Computed values

Ni3Fe (space group I4/mmm), neutral Ni-site vacancy (site 1 of 2), supercell size: 32 atoms, chemical potential limit: Ni-rich / PBE / defect formation energy: 1.48 eV
Ta2NbRu3 (space group P4/mmm) / PET-OMat-S (machine-learned potential) (remark: without LO-TO splitting) / top optical phonon: 191 cm⁻¹